Calculated properties

Q: What does GGA-PBEsol give for Ge3Ni2SiTiV in C2/m (remark: doubtful: the cell and its end members may not have kept one structure)?
A: The energy of mixing ΔE_mix (reference states: TiVNi2Si4 and TiVNi2Ge4, both in space group I4/mmm) is 10.44 meV per atom.